Computed values

BiSbTe3 in P2/m, Cl in an interstitial position (Cl(i)), an ordered alloy
functional: r²SCAN+rVV10
Q_Bader(Cl), q = +1: -0.61 e
Q_Bader(Cl), q = -1: -0.71 e